Calculated properties

Task: estimate the RPBE//rev-vdW-DF2 result for the bond scission of adsorbed CCHCCH2O that gives CCHCCHO* and H* on ruthenium (10-11).
Answer: forward activation barrier from the adsorbed reactant 0.38 eV

Q: What does LAK on r²SCAN geometries give for an In atom (bonded to 5 O and 1 H; to 6 O without the defect; 1.85 Å from the defect) at an O vacancy holding two H (charge +2; as one H on metal and a hydroxyl; the missing O was bonded to 3 In and 1 Zn; nearest metals Zn at 2.1 Å, In at 2.1 Å, In at 2.2 Å, In at 2.7 Å and Zn at 2.8 Å) in amorphous InZnO_x (In/Zn = 1/3) (remark: such values missed their lab check, which had only other elements; a learned potential made the glass)?
A: The ¹¹⁵In quadrupolar coupling constant C_Q is -234 MHz.

Task: estimate the transition-state theory with Eckart tunneling on ωB97M-V//ωB97X-D3(BJ) result for the gas-phase oxidative addition CoCp(CO) + H2O → CoHCp(OH)(CO) (remark: this method missed its lab check on rates; needs a change of spin, so may be far slower; may be far slower at low pressure).
Answer: log10 k_HPL (singlet pathway, T = 100 °C, k in cm³/molecule/s) -30.0, log10 k_HPL (singlet pathway, T = 200 °C, k in cm³/molecule/s) -26.7, log10 k_HPL (singlet pathway, T = 300 °C, k in cm³/molecule/s) -24.5 and log10 k_HPL (singlet pathway, T = 400 °C, k in cm³/molecule/s) -22.9

Task: estimate the r²SCAN-D4/SMD//B3LYP-D4 result for the aqueous cleavage of the Zr-N bond of Zr(OH)3-NHZr(OH)3 (a cluster model of the oxidised surface of a nitride of Zr) by OH⁻ (3 further explicit waters, etchant at 1 mol/L, hydrolysis) (remark: this method missed its lab check; rough, as its top isn't a saddle; the metal has fewer neighbors than in many solids, so may react far more easily than its film; the metal may hold too few waters; ωB97M-V's barriers on metals are below measured ones; forms with a further bridge, which can be much lower, were left out).
Answer: activation free energy at 25 °C (largest rise from the reactants or any earlier minimum) 42.1 kJ/mol and decadic logarithm of the Eyring–Polanyi rate per bond in s⁻¹ at 25 °C with etchant at 1 mol dm⁻³ 5.4

Task: estimate the r2SCAN result for an O atom (bonded to 4 Ga at 1.85 to 2.12 Å) in Ga2O3 in the amorphous phase (defect-free, melt-quenched sample 2) (remark: such values missed their lab check; a learned potential made the glass).
Answer: ¹⁷O QCC (C_Q) -2.16 MHz and EFG asymmetry parameter η 0.61

Q: What does harmonic transition-state theory on r²SCAN+rVV10//rev-vdW-DF2 give for WOI3_ads → WI3_ads + O_ads on silicon-terminated tetragonal WSi2(112) (remark: the same calculation in rev-vdW-DF2 missed its lab check on barriers; the surface itself rearranges; the saddle has no imaginary mode on a rigid slab)?
A: The log10 k_fwd (s⁻¹) at 200 °C is 10.3, the log10 k_fwd (s⁻¹) at 300 °C is 10.7, the log10 k_fwd (s⁻¹) at 400 °C is 11.0 and the lg(k_rev/s⁻¹) at 300 °C, site-normalised, unit coverages is 1.4.

Task: estimate the CCSD(T)//ωB97X-D3(BJ) result for the gas-phase ion-pair formation e⁻ + SiMe3Br → SiMe3⁺ + Br⁻ + e⁻ (remark: not checked against measurements).
Answer: minimum energy thermochemically required for the reaction at 0 K 7.30 eV

Task: estimate the B2GP-PLYP-D3(BJ)//ωB97X-D3(BJ) result for the gas-phase dissociative ionization e⁻ + Hf(OMe)4(NCMe) → Hf(OMe)3(NCMe) + OCH3⁺ (rearranged) + 2 e⁻ (NCMe: acetonitrile) (remark: not checked against measurements).
Answer: minimum energy thermochemically required for the reaction at 0 K 11.56 eV